At the LAK level, Mo (r2SCAN structure) shows a Sharvin conductance per unit area through the (001) plane of 1.19 ×10¹⁵ S/m², a Sharvin conductance per unit area through the (110) plane of 1.11 ×10¹⁵ S/m² and a Sharvin conductance per unit area through the (111) plane of 1.16 ×10¹⁵ S/m².